Computed values

We ran hybrid DFT (HSE06) on the (110) surface plane of AlGaNAs in P222₁ (10.7 Å slab) (remark: doubtful: it includes the strain energy of another functional's geometry) and found that its specific surface energy is 0.30 J m-2.
We ran DFT (r2SCAN) on the (100) surface plane of RuNiLaBaO₆ in I-4 (8.3 Å slab) and found that its specific surface energy is 1.21 J m-2.
When the (100) surface of Rb3Mn2Br7 in I4/mmm (7.9 Å film) is calculated with DFT-LDA (remark: not the ground state), the specific surface energy is 0.28 J m-2.
We ran hybrid DFT (HSE06) on the (100) surface plane of Al₂Zn₂Mg₇ in C2/m (10.6 Å slab) (remark: doubtful: it includes the strain energy of another functional's geometry) and found that its specific surface energy is 0.81 J m-2.